Simulation summary

According to r2SCAN, a Ga atom (bonded to 4 O; 3.08 Å from the defect) at interstitial H (charge +1; as a hydroxyl; nearest metals In at 2.6 Å, In at 2.8 Å, In at 2.8 Å, In at 3.0 Å and Ga at 3.1 Å) in non-crystalline In–Ga–Zn oxide with [In]:[Ga]:[Zn] = 2:1:1 (remark: such values missed their lab check; a learned potential made the glass) has a ⁷¹Ga quadrupolar coupling constant C_Q of 20.4 MHz and a η<sub>Q</sub> of 0.74. According to r2SCAN, a Ga atom (neighbours O at 1.86, 1.88 and 1.90 Å; H at 1.56 Å; nearest metal Ga at 2.90 Å; 1.56 Å from the defect) at an O vacancy holding two H (charge 0; as two H on metals; the missing O was bonded to 3 Ga; nearest metals Ga at 1.7 Å, Ga at 1.9 Å, Ga at 2.1 Å, Ga at 2.9 Å and Ga at 3.2 Å) in am-Ga<sub>2</sub>O<sub>3</sub> (remark: such values missed their lab check; a learned potential made the glass) has a ⁷¹Ga quadrupolar coupling constant C_Q of 29.8 MHz and a η<sub>Q</sub> of 0.08. According to r2SCAN with semicore states, a Ga atom (bonded to 6 O at 1.90 to 2.12 Å) in amorphous In-Ga-Zn oxide (In:Ga:Zn = 2:3:1) (defect-free, quenched sample 2) (remark: such values missed their lab check; a learned potential made the glass) has a ⁷¹Ga quadrupolar coupling constant C_Q of 10.7 MHz. According to LAK on r2SCAN geometries, a Ga atom (bonded to 4 O; 3.67 Å from the defect) at an O vacancy (charge 0; the missing O was bonded to 3 In and 1 Ga; nearest metals In at 2.0 Å, Ga at 2.0 Å, In at 2.2 Å, In at 2.5 Å and Zn at 3.5 Å) in InGaZnO<sub>4</sub> (amorphous, low density, 4.75 g/cm³) (remark: such values missed their lab check; a learned potential made the glass; the sign means little, as η is near 1) has a ⁷¹Ga quadrupolar coupling constant C_Q of 23.2 MHz. According to r2SCAN, a Ga atom (neighbours O at 1.90, 1.92, 1.93, 1.95 and 2.00 Å; nearest metal Ga at 2.89 Å; 2.28 Å from the defect) at an O vacancy (charge +2; the missing O was bonded to 1 Ga and 2 Zn; nearest metals Ga at 2.3 Å, Zn at 2.9 Å, Ga at 2.9 Å, Zn at 2.9 Å and Ga at 3.3 Å) in Ga-Zn-O in the amorphous phase (Ga:Zn at. ratio 5:1) (remark: such values missed their lab check; a learned potential made the glass) has a ⁷¹Ga quadrupolar coupling constant C_Q of 24.4 MHz and a η<sub>Q</sub> of 0.42. According to r2SCAN, a Ga atom (bonded to 6 O; 3.74 Å from the defect) at an O vacancy holding one H (charge -1; as H on metal; the missing O was bonded to 3 In and 1 Ga; nearest metals Ga at 1.7 Å, In at 1.8 Å, In at 2.5 Å, Ga at 3.6 Å and Ga at 3.7 Å) in In-Ga-O in the amorphous phase (In:Ga at. ratio 1:1) (remark: such values missed their lab check; a learned potential made the glass; metals trap two of the electrons, and in HSE06 such forms are almost never as stable as charge +1) has a ⁷¹Ga quadrupolar coupling constant C_Q of -14.6 MHz and a η<sub>Q</sub> of 0.46. According to LAK on r2SCAN geometries, a Ga atom (bonded to 4 O at 1.78 to 1.94 Å) in non-crystalline In–Ga–Zn oxide with [In]:[Ga]:[Zn] = 1:2:1 (defect-free quenched configuration #1) (remark: such values missed their lab check; a learned potential made the glass) has a ⁷¹Ga quadrupolar coupling constant C_Q of 22.7 MHz. At the r2SCAN level, a Ga atom (with a share of the trapped electrons; neighbours O at 1.83, 1.88 and 1.95 Å; nearest metal Ga at 2.87 Å; 1.61 Å from the defect) at an O vacancy (charge 0; the missing O was bonded to 2 Ga and 1 Zn; nearest metals Ga at 1.6 Å, Ga at 1.7 Å, Zn at 1.8 Å, Ga at 3.7 Å and Zn at 3.9 Å) in non-crystalline In–Ga–Zn oxide with [In]:[Ga]:[Zn] = 1:3:2 (remark: such values missed their lab check; a learned potential made the glass) shows a ⁷¹Ga quadrupolar coupling constant C_Q of 14.1 MHz and a η<sub>Q</sub> of 0.76. At the LAK on r2SCAN geometries level, a Ga atom (bonded to 4 O; to 5 O without the defect; 2.96 Å from the defect) at interstitial H (charge -1; as a hydroxyl; nearest metals Ga at 2.5 Å, Ga at 2.5 Å, Ga at 2.7 Å, Ga at 3.0 Å and Ga at 3.1 Å) in In-Ga-O in the amorphous phase (In:Ga at. ratio 1:5) (remark: such values missed their lab check; a learned potential made the glass; metals trap two of the electrons, and in HSE06 such forms are almost never as stable as charge +1; includes a lasting rearrangement of the glass) shows a ⁷¹Ga quadrupolar coupling constant C_Q of 13.6 MHz. At the r2SCAN level, a Ga atom (bonded to 4 O at 1.83 to 1.87 Å) in non-crystalline In–Ga–Zn oxide with [In]:[Ga]:[Zn] = 1:1:4 (defect-free quenched configuration #3) (remark: such values missed their lab check; a learned potential made the glass) shows a ⁷¹Ga quadrupolar coupling constant C_Q of -9.1 MHz and a η<sub>Q</sub> of 0.60. At the HSE06 on r2SCAN geometries level, a Ga atom (bonded to 4 O; 2.81 Å from the defect) at an O vacancy (charge +2; the missing O was bonded to 1 In, 2 Ga and 1 Zn; nearest metals Zn at 2.3 Å, In at 2.6 Å, Ga at 2.8 Å, Ga at 2.9 Å and Ga at 3.1 Å) in non-crystalline In–Ga–Zn oxide with [In]:[Ga]:[Zn] = 1:3:6 (remark: such values missed their lab check; a learned potential made the glass) shows a ⁷¹Ga quadrupolar coupling constant C_Q of 25.6 MHz. At the r2SCAN with semicore states level, a Ga atom (bonded to 4 O at 1.81 to 1.89 Å) in non-crystalline In–Ga–Zn oxide with [In]:[Ga]:[Zn] = 2:2:1 (defect-free quenched configuration #5) (remark: such values missed their lab check; a learned potential made the glass) shows a ⁷¹Ga quadrupolar coupling constant C_Q of 7.2 MHz. According to HSE06 on r2SCAN geometries, a Ga atom (bonded to 6 O; to 5 O without the defect; 3.93 Å from the defect) at interstitial H (charge -1; as H on metal; nearest metals Zn at 1.7 Å, Zn at 1.7 Å, In at 3.0 Å, In at 3.2 Å and Ga at 3.3 Å) in non-crystalline In–Ga–Zn oxide with [In]:[Ga]:[Zn] = 3:1:2 (remark: such values missed their lab check; a learned potential made the glass; the structure isn't a minimum in HSE06; usually not the lowest form at this charge; includes a lasting rearrangement of the glass) has a ⁷¹Ga quadrupolar coupling constant C_Q of 10.9 MHz. According to r2SCAN, a Ga atom (bonded to 4 O; 3.80 Å from the defect) at interstitial H (charge +1; as a hydroxyl; nearest metals Ga at 2.4 Å, In at 2.7 Å, Ga at 2.8 Å, Ga at 3.0 Å and In at 3.2 Å) in In-Ga-O in the amorphous phase (In:Ga at. ratio 2:1) (remark: such values missed their lab check; a learned potential made the glass) has a ⁷¹Ga quadrupolar coupling constant C_Q of -23.6 MHz and a η<sub>Q</sub> of 0.81. At the r2SCAN level, a Ga atom (bonded to 4 O; 2.88 Å from the defect) at interstitial H (charge -1; as a hydroxyl; nearest metals Zn at 2.3 Å, Zn at 2.4 Å, Ga at 2.6 Å, Ga at 2.6 Å and Ga at 2.9 Å) in Ga-Zn-O in the amorphous phase (Ga:Zn at. ratio 1:2) (remark: such values missed their lab check; a learned potential made the glass; metals trap two of the electrons, and in HSE06 such forms are almost never as stable as charge +1) shows a ⁷¹Ga quadrupolar coupling constant C_Q of -22.9 MHz and a η<sub>Q</sub> of 0.73. At the LAK on r2SCAN geometries level, a Ga atom (bonded to 4 O; 2.54 Å from the defect) at interstitial H (charge +1; as a hydroxyl; nearest metals Ga at 2.4 Å, Ga at 2.5 Å, Ga at 2.5 Å, Zn at 2.6 Å and Zn at 2.7 Å) in amorphous Ga-Zn oxide (Ga:Zn = 1:1) (remark: such values missed their lab check; a learned potential made the glass) shows a ⁷¹Ga quadrupolar coupling constant C_Q of 12.9 MHz.